orthorhombic GaScMgO₄ (Imma), antisite Mg on the Sc sublattice, in the growth limit that most favours this defect by r2SCAN with HSE06 band edges (remark: further charges may be stable) → formation energy with Fermi level at valence band top (charge 0) 1.20 eV
SrLaInO4 (Pca21), In on La's site, in the growth that favours it most by r2SCAN with HSE06 band edges → formation energy with Fermi level at valence band top (charge +1) 0.22 eV
orthorhombic Bi₂SiO₅ (Cmc2₁), Sn replacing Bi, in the growth limit that most favours this defect by r2SCAN with HSE06 band edges (remark: further charges may be stable) → formation energy with Fermi level at valence band top (charge +1) -0.29 eV
rhombohedral WY₆O₁₂ (R3̄), W self-interstitial, in the growth limit that most favours this defect by r2SCAN with HSE06 band edges (remark: further charges may be stable) → formation energy with Fermi level at valence band top (charge +6) -12.76 eV, formation energy with Fermi level at valence band top (charge +5) -10.76 eV, formation energy with Fermi level at valence band top (charge +4) -8.83 eV, formation energy with Fermi level at valence band top (charge +3) -5.86 eV, formation energy with Fermi level at valence band top (charge +2) -2.65 eV
triclinic Ta₂Bi₄O₁₁ (P1̄), Sn replacing Bi, most favourable growth environment for this defect, position 2i, (x, y, z) = (0.07, 0.05, 0.32) by r2SCAN with HSE06 band edges → formation energy with Fermi level at valence band top (charge +1) -0.13 eV
triclinic TiZr₃Pb₄O₁₂ (P1), Nb replacing Zr, Wyckoff 1a (0.14, 0.69, 0.37), at the chemical potential limit that most favors the defect by r2SCAN with HSE06 band edges → formation energy with Fermi level at valence band top (charge +1) -2.46 eV, formation energy with Fermi level at valence band top (charge -1) 4.55 eV
rutile HfO₂ (P4₂/mnm), Tm replacing Hf, in the growth limit that most favours this defect by r2SCAN with HSE06 band edges → formation energy with Fermi level at valence band top (charge 0) 2.08 eV, formation energy with Fermi level at valence band top (charge -1) 2.67 eV
cubic Mg₂SiO₄ (Fd3̄m), N replacing O, in the growth limit that most favours this defect by r2SCAN with HSE06 band edges → formation energy with Fermi level at valence band top (charge 0) 2.71 eV, formation energy with Fermi level at valence band top (charge -1) 6.19 eV
orthorhombic Nb₂Bi₂SrO₉ (Cmc2₁), O vacancy, Wyckoff 4a (0, 0.3, 0.46), at the chemical potential limit that most favors the defect by r2SCAN with HSE06 band edges (remark: further charges may be stable) → formation energy with Fermi level at valence band top (charge +1) -0.69 eV
zincblende MgS, Mn replacing Mg, in the growth limit that most favours this defect by r2SCAN with HSE06 band edges → formation energy with Fermi level at valence band top (charge +3) 0.22 eV, formation energy with Fermi level at valence band top (charge +2) -0.43 eV, formation energy with Fermi level at valence band top (charge +1) -0.46 eV, formation energy with Fermi level at valence band top (charge 0) 0.26 eV
rhombohedral GeTe, Gd replacing Ge, in the growth limit that most favours this defect by r2SCAN+rVV10 with HSE06 band edges → formation energy with Fermi level at valence band top (charge +1) 0.87 eV, formation energy with Fermi level at valence band top (charge 0) 1.60 eV, formation energy with Fermi level at valence band top (charge -1) 2.74 eV
Sr2SnO4 (Cmce), interstitial O, in the growth that favours it most by r2SCAN with HSE06 band edges (remark: further charges may be stable) → formation energy with Fermi level at valence band top (charge +2) 0.58 eV, formation energy with Fermi level at valence band top (charge +1) 0.60 eV
monoclinic BaPdP₂O₈ (C2/m), Cr replacing Pd, assuming phase equilibrium with the bulk decomposition products by r2SCAN with HSE06 band edges (remark: further charges may be stable) → formation energy with Fermi level at valence band top (charge +2) -0.81 eV, formation energy with Fermi level at valence band top (charge +1) -0.85 eV, formation energy with Fermi level at valence band top (charge 0) 0.04 eV
trigonal Bi₂BaO₆ (P3̄1m), Sn replacing Bi, assuming phase equilibrium with the bulk decomposition products by r2SCAN with HSE06 band edges → formation energy with Fermi level at valence band top (charge +2) 0.39 eV
rhombohedral Ba₂NH (R3̄m), C replacing N, in the growth limit that most favours this defect by r2SCAN with HSE06 band edges → formation energy with Fermi level at valence band top (charge 0) 1.38 eV
baddeleyite-type TiO₂ (P2₁/c), S replacing O, Wyckoff position 4e (0.05, 0.74, 0.54), at the chemical potential limit most favorable to the defect by r2SCAN with HSE06 band edges (remark: further charges may be stable) → formation energy with Fermi level at valence band top (charge +1) 1.42 eV
orthorhombic LaV₂O₉I (Pbcm), O self-interstitial, assuming phase equilibrium with the bulk decomposition products by r2SCAN with HSE06 band edges → formation energy with Fermi level at valence band top (charge +1) -0.05 eV
monoclinic SnHf₃O₈ (P2), Hf vacancy, Wyckoff 1a (0, 0, 0), at the chemical potential limit that most favors the defect by r2SCAN with HSE06 band edges → formation energy with Fermi level at valence band top (charge +4) 3.31 eV
orthorhombic La₂NBr₂F (Ibam), antisite Br on the F sublattice, in the growth limit that most favours this defect by r2SCAN with HSE06 band edges → formation energy with Fermi level at valence band top (charge 0) 1.48 eV
monoclinic WO₃ (P2₁/c), Gd replacing W, in the growth limit that most favours this defect by r2SCAN with HSE06 band edges → formation energy with Fermi level at valence band top (charge -3) 10.03 eV
orthorhombic AgVO₃·H₂O (Pnma), Cl replacing O, 4c site at fractional coordinates (0.2, 0.25, 0.23), growth optimized for forming this defect by r2SCAN+rVV10 with HSE06 band edges (remark: further charges may be stable) → formation energy with Fermi level at valence band top (charge +1) -0.71 eV
6H-TiBaO₃, Nb replacing Ti, Wyckoff 2a (0, 0, 0), at the chemical potential limit that most favors the defect by r2SCAN with HSE06 band edges (remark: further charges may be stable; The perfect crystal gains by a distortion that a defect or a carrier set off in another calculation, so it is probably unstable at 0 K, and these numbers are for the undistorted form) → formation energy with Fermi level at valence band top (charge +1) -2.98 eV
monoclinic AgGeSbO₅ (C2/c), Al replacing Ge, in the growth limit that most favours this defect by r2SCAN with HSE06 band edges (remark: further charges may be stable) → formation energy with Fermi level at valence band top (charge 0) 1.27 eV, formation energy with Fermi level at valence band top (charge -1) 2.37 eV
C-type Sc₂O₃, Ta at an interstitial site, in the growth limit that most favours this defect by r2SCAN with HSE06 band edges → formation energy with Fermi level at valence band top (charge +2) -1.95 eV, formation energy with Fermi level at valence band top (charge +1) 1.79 eV